Formula, Case, Method, Remark, Result
gas-phase protolysis Ru(C2H5)Cp(CO)2 + CH3SH → Ru(C2H5)(CH3S)(CO)2 + CpH, -, ωB97M-V//ωB97X-D3(BJ), -, Eckart tunnelling correction κ for the highest-energy TS at 100 °C 1; Eckart tunnelling correction κ for the highest-energy TS at 200 °C 1; Eckart tunnelling correction κ for the highest-energy TS at 300 °C 1; Eckart tunnelling correction κ for the highest-energy TS at 400 °C 1
reaction Ir(CH2CHCHCH2)(Cp)* → Ir(cyclo[CCHCHCHCH])(CH2CHCHCH2)* + H* on Ir(111) precovered with 5.6 NH per nm², 1.61 nm² surface supercell, harmonic transition-state theory on optB88-vdW//rev-vdW-DF2, "the same calculation in rev-vdW-DF2 missed its lab check on clean surfaces' barriers; the layer has a lower arrangement that the search missed; counts from the reactant's rearranged layer; the top may be too high, as its layer is in a higher form than the reactant's; the search may have missed a lower arrangement of the layer; any barrier to entering the layer is left out; may be too fast, as any rise to the separated fragments isn't counted", "log10 of the probability of reaction per impinging gas molecule at 300 °C, provided the layer does not block it -1.9"